{"compound": "HSbS2", "space_group": "C2/m", "method": "r2SCAN+D3(BJ)", "formation energy [eV per atom]": -0.29}
{"compound": "Ag1 Au3 Hg4 S4", "space_group": "P-1", "system": "+3% (100) biaxial strain", "method": "HSE06", "longest distance from Hg to its first shell of neighbours [Å]": 2.626, "strain normal to the (100) plane [%]": -2.004}
{"compound": "Pd3 V1", "space_group": "P63/mmc", "system": "-0.75% (0001) biaxial strain", "method": "PBEsol+DMFT", "theoretical band gap [eV]": 0.00}
{"compound": "Ag1 Ga2 In4 La1", "space_group": "P4/mmm", "method": "SCAN+rVV10", "density of states within about 0.2 eV of the Fermi level [states/eV per atom]": 0.269}
{"compound": "Al3 Ir2", "space_group": "P63/mmc", "system": "under 6 GPa pressure", "method": "PET-OMAD-S (machine-learned potential)", "volume [Å³ per atom]": 15.8}
{"compound": "SrMnSO6", "space_group": "P312", "method": "PBEsol+SOC", "largest spin moment on one atom [μB]": 2.641, "largest orbital moment on one atom, in size [μB]": 0.019}
{"compound": "As1 Cu1 Se1", "space_group": "P21/m", "system": "in the AgAsSe lattice", "method": "r²SCAN", "theoretical band gap [eV]": 0.00}
{"compound": "Co1 Sb1 Ti2", "space_group": "P21/m", "method": "HSE06", "lowest optical phonon at the zone centre (negative if imaginary) [cm⁻¹]": 103.9}
{"compound": "bcc argon", "space_group": "Im-3m", "observed": "Ar (solid): band gap = 14.2 eV (between occupied and unoccupied single-particle bands)", "method": "GW (G₀W₀@PBEsol)", "theoretical band gap [eV]": 13.41}
{"compound": "Ba1 O6 Pd1 Pt2", "space_group": "Cmmm", "method": "r²SCAN", "theoretical band gap [eV]": 0.00}
{"compound": "Ca1 O6 Ru1 Sr2", "space_group": "I4/m", "method": "LDA", "density of states within about 0.2 eV of the Fermi level [states/eV per atom]": 0.508, "spin polarisation near the Fermi level [%]": 51.58, "largest spin moment on one atom [μB]": 0.867}
{"compound": "La4GeP2Se", "space_group": "Imma", "method": "PET-OMat-S (machine-learned potential)", "shear modulus (Hill average) [GPa]": 34.06, "Young's modulus (Hill average) [GPa]": 86.83, "highest zone-centre vibration of the computed cell [cm⁻¹]": 248.1, "energy relative to the P2/m order [meV/atom]": 0.256, "Poisson's ratio (Hill average)": 0.275, "longitudinal speed of sound in a polycrystal [km/s]": 4.431}
{"compound": "Co3 Cu4 Ta3", "space_group": "P3m1", "method": "PET-OMat-S (machine-learned potential)", "elastic constant C44 [GPa]": 44.62, "Poisson's ratio (Hill average)": 0.419}
{"compound": "Cu4 Ga1 In1 Mn1 Zn1", "space_group": "P4/mmm", "method": "WC", "density of states within about 0.2 eV of the Fermi level [states/eV per atom]": 0.349, "spin polarisation near the Fermi level [%]": -21.76, "largest spin moment on one atom [μB]": 3.353}
{"compound": "Ir1 La1 O6 Sb1", "space_group": "P312", "system": "-4.5% (0001) biaxial strain", "method": "GGA-PBEsol", "reflectance at 589 nm [%]": 17.99, "refractive index at 589 nm": 2.469, "extinction coefficient at 589 nm": 0.089, "refractive index at 193 nm": 2.456, "extinction coefficient at 193 nm": 1.496}
{"compound": "O1 Ti2 Zr2", "space_group": "P4/mmm", "method": "BEEF-vdW", "volume [Å³ per atom]": 16.9}